Simulation summary

When clean m-HfO₂(1̄11) (A = 1.31 nm² per surface cell) is calculated with r²SCAN+rVV10, the highest occupied level of the slab's upper half (relative to vacuum) is -6.84 eV and the lowest unoccupied level of the slab's upper half (relative to vacuum) is -2.36 eV.
When a rearranged form of amorphous Si3N4 with F and NH, after replacing 0.9 N per nm² by 3 F each (A = 1.16 nm² per surface cell) is calculated with r²SCAN+rVV10 (remark: one patch of a glass that a learned potential made), the highest occupied level of the slab's upper half (relative to vacuum) is -6.78 eV and the lowest unoccupied level of the slab's upper half (relative to vacuum) is -2.41 eV.
We ran r²SCAN+rVV10 on F-covered AlN(101̄0) at a coverage of 6.5 F atoms/nm², starting from the clean surface (A = 0.93 nm² per surface cell) (remark: a rebuilt layer, which a real surface needn't reach) and found that its highest occupied level of the slab's upper half (relative to vacuum) is -6.23 eV and its lowest unoccupied level of the slab's upper half (relative to vacuum) is -3.81 eV.